DFT results

BaSrZr2O6 (Pmma), Pmma order with 33% unlike pairs | rigid-ion Morse (force field) | total energy with respect to the Imm2-ordered phase: -1.132 meV per atom